Simulation summary

[r2SCAN+U] Ag2CuMnF8 (I-4m2, No. 119): magnetization = 0.29 T, P(E_F) = 98 %
[r²SCAN] Mo6Fe11C5 (C2/m, No. 12): magnetization = 1.34 T, P(E_F) = -12 %
[r2SCAN+U+rVV10] K6FeCl8 (Immm, No. 71): magnetization = 0.10 T
[r²SCAN] Mn3Co2RhAs3 (Amm2, No. 38): magnetization = 0.91 T, P(E_F) = -22 %
[r2SCAN+U] Ti4O3F9 (C2, No. 5): magnetization = 0.054 T
[r²SCAN] Ca4AgBi (C2/c, No. 15): magnetization = 0.025 T, P(E_F) = -22 %
[r²SCAN] K2NF7 (P-1, No. 2): magnetization = 0.13 T
[r²SCAN] Ti2Pd2Sn (R-3m): magnetization = 0.30 T, P(E_F) = 70 %
[r²SCAN] NbNi2Ru (P4/mmm, No. 123): magnetization = 0.13 T, P(E_F) = -58 %
[r2SCAN+U+rVV10] KBaCrCl6 (P-31c): magnetization = 0.13 T
[r2SCAN+U+rVV10] CrF3 (chromium(III) fluoride) (R-3, No. 148): magnetization = 0.71 T
[r2SCAN+rVV10] Pu2Br4Cl (R-3m, No. 166): magnetization = 0.58 T, P(E_F) = 100 %
[r²SCAN] CeTiAsO2 (Cmcm, No. 63): magnetization = 0.13 T, P(E_F) = 82 %
[r²SCAN] Sc5Si2Se2 (Cmce, No. 64): magnetization = 0.15 T, P(E_F) = -14 %
[r²SCAN] NaAmBO3 (C2/m): magnetization = 1.11 T, P(E_F) = 100 %
[r2SCAN+rVV10] RbKNbCl6 (P-31c, No. 163): magnetization = 0.040 T